gas-phase dissociative electron attachment e⁻ + AlCl2(OEt) → AlCl(OEt)⁻ + Cl; CCSD(T)//ωB97X-D3(BJ) (remark: not checked against measurements); 0 K thermochemical limit for the reaction 3.05 eV
α-cristobalite SiO2(101) with 4.9 single silanols per nm², B atom (bonded to 3 F, and to O of the surface) of intact adsorbed BF3, coverage 0.61 per nm²; r2SCAN ΔSCF on r2SCAN+rVV10 geometries (remark: its lab check passed, but had no case like this); binding energy Eb of the boron 1s level with respect to the vacuum level of the surface without adsorbates (calibrated to one measured line) 200.70 eV